Simulation summary

| Formula | Space group | Case | Functional | Result |
|---|---|---|---|---|
| Al5Co4Ta | P4/mmm, #123 | +0.5% biaxial strain in the (001) plane | HISS | volume 12.1 Å³ per atom |
| Mo5PdTaTi | Immm, #71 | - | PET-OMat-S (machine-learned potential) | volume 16.0 Å³ per atom |
| Na3Se4Ta | I-42m, #121 | on the lattice of Na3TaS4 | PBEsol | mean electron mass 0.91 electron masses |
| Li3O4U | I4/mmm, #139 | - | PBEsol | largest spin moment on one atom 1.052 μB |
| Cu2MnRh5 | I4/mmm, #139 | -0.8% biaxial strain in the (100) plane | PBEsol | density of states within about 0.2 eV of the Fermi level 0.953 states/eV per atom; spin polarisation near the Fermi level 24.28 %; largest spin moment on one atom 2.322 μB; energy relative to the unstrained cell 1.852 meV/atom; mean in-plane stress, positive in tension -2.966 GPa |
| AgPt7 | Fm-3m, #225 | - | r²SCAN+rVV10 | energy of formation -0.01 eV per atom |
| 3R-Ta2CS2 | R-3m | - | HSE06+D3(BJ) | density of states within about 0.2 eV of the Fermi level 0.233 states/eV per atom |
| C3Si4Sn3 | R3m, #160 | - | PBEsol | energy of formation 0.59 eV per atom |